Computed values

| compound | symmetry | measured | theory | heat of formation [eV atom⁻¹] |
|---|---|---|---|---|
| PbI₂ | #156 | PbI2 (P-3m1): formation enthalpy = -175 kJ/mol (298 K) | GGA-PBE | -0.67 |
| KBa₂Au₂Bi | #164 | - | r2SCAN+rVV10 | -0.77 |
| MnCrF₅ | #15 | - | GGA-PBE | -2.50 |
| Be₇BP₃ | #199 | - | r²SCAN | -0.17 |
| BeP₂O₅F₂ | #15 | - | r2SCAN+rVV10 | -2.66 |
| CsLiBrCl | Cmcm | - | r2SCAN+rVV10 | -2.08 |
| CeGd₂Pt₂ | #148 | - | r²SCAN | -1.02 |
| dhcp Co | - | Co (β, fcc, Fm-3m): formation enthalpy = 0.11 kcal/mol (298 K, relative to α hexagonal Co) | GGA-PBE | 0.01 |
| CaSnO₃ | #140 | - | HSE | -2.23 |
| Cu₂Hg(CN)₄ | #6 | - | r2SCAN+rVV10 | 0.49 |
| NiHfN₂ | #123 | - | r²SCAN | -0.99 |
| CsRbSc₂Br₆ | #187 | - | r2SCAN+rVV10 | -1.91 |
| BiBO3 | R3m | - | r2SCAN+rVV10 | -2.00 |
| SnO | I41/a | SnO (romarchite, P4/nmm): formation enthalpy = -285.8 kJ/mol | GGA-PBE | -1.25 |
| BeMnO₃ | #70 | - | r2SCAN+U | -2.25 |
| Ta₃Ni₄Ru₂Ga₃ | #139 | - | r²SCAN | -0.43 |
| Fe2CoZnC | P4/mmm | - | GGA-PBE | 0.00 |
| RbHgRhCl6 | Imma | - | r2SCAN+rVV10 | -1.13 |
| Na₅Ag₂F₈ | #65 | - | r²SCAN | -2.38 |
| (CNCl)₂(C₂Cl₄) | #12 | - | r2SCAN+D4 | 0.11 |
| La₃IO₈ | #166 | - | GGA-PBE | -2.32 |
| SnNbS₃ | #14 | - | r²SCAN | -0.87 |
| Ca2LaGe2Si2 | P-4m2 | - | r²SCAN | -0.71 |
| IrTeCl | #156 | - | r2SCAN+D4 | -0.46 |
| AcSbTe | Pnma | - | r2SCAN+rVV10 | -1.50 |
| BeCN₂ | #194 | - | r2SCAN+rVV10 | -0.32 |
| LiCaP | #216 | - | r²SCAN | -0.94 |
| K2CoH7 | P3m1 | - | GGA-PBE | -0.15 |
| chalcopyrite ZnSiP₂ | - | formation enthalpy = -0.321 eV/atom | HSEsol | -0.39 |
| LiCu₅O₈ | #119 | - | r²SCAN | -0.75 |
| Ni₈Sn | #139 | - | r²SCAN | -0.01 |
| SbSeI | #156 | SbSeI (Pnma): formation enthalpy = -22.3 kcal/mol (vapour pressure measurement) | r2SCAN+rVV10 | -0.32 |